Within r²SCAN + T-matrix and Boltzmann transport, Sc on C's site in 3C-SiC (F-43m) (charge +3, Sc relaxed off the site, like an interstitial beside a vacancy, no free-carrier scattering, 1e20 defects/cm³) (remark: this method missed its lab check on dopants that give free carriers; the defect's scattering is probably a little low; rough, as an atom is too loosely held to be harmonic) is found to have a lattice thermal conductivity at 300 K with defect scattering from force-constant changes only of 165 W/(m K).